Calculated properties

We ran HSE06 on r2SCAN geometries on a Ga atom (bonded to 5 O at 1.89 to 2.01 Å) in amorphous 1:4:1 indium-gallium-zinc oxide (pristine structure from quench run 2) (remark: such values missed their lab check; a learned potential made the glass) and found that its ⁷¹Ga C_Q is -18.5 MHz.
When a Co self-interstitial (Co_i) in cubic CoSi2 (cobalt disilicide) [Fm-3m] is calculated with r2SCAN (remark: not checked against measurements), the effective energy of formation of the defect at 300 °C, stoichiometric crystal is 0.62 eV.
We ran TASK on r2SCAN geometries on 4H-SiC (P63mc) with B on 0.781% of the C sites (3.8×10²⁰ cm⁻³) (periodic array of neutral dopants, site beside 4 Si (quasi-cubic), at the undoped r2SCAN lattice, site symmetry 3m, no spin-orbit coupling) (remark: not checked against measurements; another form is close in energy, and other methods may prefer it; its carriers are neither clearly free nor bound; the valence band edge is ill-defined) and found that its calculated average energy above E_v of the dopant-induced gap band in the majority-spin channel is 0.06 eV, its calculated minimum energy E_min of the impurity-derived majority-spin gap states (vs. VBM) is -0.11 eV, its calculated majority-spin in-gap impurity band maximum above the valence band edge is 0.16 eV, its occupied fraction of the impurity-derived majority-spin gap states is 87 %, its fraction of the majority-spin in-gap impurity band localized on B is 12 % and its proportion of the impurity-induced majority-spin gap states on the boron atom's nearest neighbours is 12 %.
We ran transition-state theory on PBE0-D3(BJ) on the gas-phase reaction PH2(NEtMe) → PH + HNEtMe (remark: not checked against measurements; the products need a change of spin) and found that its common logarithm of the unimolecular rate coefficient in the high-pressure limit (s⁻¹), 200 °C is -9.8, its common logarithm of the unimolecular rate coefficient in the high-pressure limit (s⁻¹), 300 °C is -5.8 and its common logarithm of the unimolecular rate coefficient in the high-pressure limit (s⁻¹), 400 °C is -3.0.
We ran rev-vdW-DF2//r2SCAN+rVV10 on the reaction O-H* + SiMe2(tBu)(NMe2) → O-SiMe2(tBu)* + HNMe2 (SiMe2(tBu)(NMe2) = (tert-butyl)(dimethylamino)dimethylsilane) on methylated a-SiO2 representing SiOCH, with surface densities of 2.8 nm⁻² for Si-CH3 and 1.4 nm⁻² for OH (1.45 nm² periodic slab model) (remark: not checked against measurements; one patch of a glass that a learned potential made; the slab may have a lower form) and found that its reaction energy from the separated reactants to the adsorbed products is -1.34 eV, its ΔE_r for non-interacting reactants going to non-interacting products is -0.96 eV and its energy of desorption of the volatile product is 0.38 eV.
When HCl* + O* → OH* + Cl* on Mo5Si3 (110), Si-terminated surface is calculated with RPBE//rev-vdW-DF2, the E_TS − E_IS, with the reactants adsorbed separately as the initial state is 0.26 eV.
When ZrF4 on the bare copper (111) surface (undissociated, 1.14 molecules/nm²) is calculated with r2SCAN+rVV10, the deformation energy of the substrate is 0.01 eV, the energy cost of distorting the adsorbate from its free geometry to its adsorbed geometry is 0.22 eV, the ΔE_int of the deformed adsorbate and slab is -0.84 eV, the non-local dispersion part of the adsorption energy is -0.32 eV, the zero-point energy change upon adsorption (ΔZPE) is 0.00 eV and the highest-frequency harmonic mode of the adsorbate is 666 cm⁻¹.
When gaseous Si(NEt2)(OMe)2 (name: (diethylamido)dimethoxosilicon) is calculated with ωB97M-V//ωB97X-D3(BJ), the positive-ion energy change on relaxing from the neutral's geometry is -1.62 eV and the energy change on structural relaxation of the anion after vertical electron attachment is -0.89 eV.
We ran PBE0-D3(BJ)/SMD//B3LYP-D4 on the HF-induced splitting of the Si–N bond in a water-solvated silicon nitride cluster (Si(NH2)2F-NH2) (3 added explicit waters, c(etchant) = 1 mol/L, associative path instead of the lowest path located) (remark: this method missed its lab check; ωB97M-V's Si-N barriers are far below those from measured etch rates) and found that its ΔG‡ at 25 °C (maximum rise in G from the reactants or any prior minimum) is 48.9 kJ mol⁻¹.
We ran r2SCAN+rVV10 on the band of the bend of GeH bonded to three Ge (16 modes per cell) on Ge(100)-(2×1), with one H on each dimer atom (1.3 nm² cell) and found that its harmonic wavenumber of the lowest mode in the band is 538 cm⁻¹ and its upper end of the band's harmonic frequency range is 566 cm⁻¹.
We ran LAK on r2SCAN geometries on an O atom (bonded to 2 In, 1 Ga and 1 Zn; 3.25 Å from the defect) at interstitial H (charge +1; as a hydroxyl; nearest metals Ga at 2.5 Å, Zn at 2.5 Å, Zn at 2.7 Å, Ga at 2.7 Å and Ga at 2.8 Å) in InGaZnO4 (amorphous) (remark: such values missed their lab check; a learned potential made the glass; includes a lasting rearrangement of the glass) and found that its electric quadrupole coupling constant C_Q of the O-17 nucleus is -2.27 MHz.
When a free pair of neutral barium and gold atoms (lowest electronic state found, head-on collision, vs. center-of-mass energy) is calculated with scalar-relativistic PBE0 (remark: not checked against measurements), the closest-approach distance at 1000 eV is 0.780 Å and the closest-approach distance at 3000 eV is 0.574 Å.
We ran PBEsol on randomly distributed Al vacancies in cubic RuAl (ruthenium monoaluminide) [Pm-3m] (6.1 defects per 100 lattice sites, i.e. 12% of the Al sublattice) and found that its r.m.s. atomic displacement √⟨u²⟩ relative to the lattice sites is 0.14 Å and its largest principal strain against the perfect crystal at equal volume (in any cell, uncertain by up to 2 points) is 0.5 %.
We ran r2SCAN on carbon interstitial at the coincident-site interface joining B20 CoSi(001) to the Ti-terminated TiN(111) face (solute coverage 1 atom per 1.15 nm², 6:15 coincidence cell, 0° rotation, TiN strained 1.5% and -2.4%) (remark: not checked against measurements; an idealized interface, with no sites tried inside the TiN; the host has moments that may be an artifact; the interface was relaxed in a higher electronic state; the conductor would break within itself first) and found that its free-surface segregation energy from an interstitial site in bulk CoSi (negative if bound), solute on the CoSi fracture surface is -2.77 eV.
We ran rev-vdW-DF2 on the SiH2SiH2 adsorbate on the Ni/Si-terminated NiSi(111) facet and found that its closest Si(ads)–Ni(surf) contact is 2.33 Å, its shortest Si-Si bond length at the adsorbate/surface interface is 2.33 Å, its longest Si–H bond in the adsorbed species is 1.50 Å and its intra-adsorbate Si–Si bond length is 2.53 Å.
When a free pair of neutral iron and xenon atoms (lowest state found, E(AB) − E(A) − E(B)) is calculated with scalar-relativistic LDA (remark: not checked against measurements), the energy relative to the separated atoms at R = 2.2 Å is 0.714 eV, the energy relative to the separated atoms at R = 2.4 Å is 0.128 eV, the energy relative to the separated atoms at R = 2.6 Å is -0.082 eV, the energy relative to the separated atoms at R = 2.8 Å is -0.149 eV, the energy relative to the separated atoms at R = 3 Å is -0.159 eV and the energy relative to the separated atoms at R = 3.25 Å is -0.146 eV.